Task: estimate the rVV10 result for monoclinic As1 Sb1 Te3 (C2/m, No. 12) (remark: without LO-TO splitting).
Answer: highest-frequency Γ mode without LO–TO splitting 172 cm^-1

Q: What does DFT-PBEsol give for CrFeSi (F-43m) (remark: without LO-TO splitting)?
A: The highest-frequency Γ mode without LO–TO splitting is 395 cm^-1.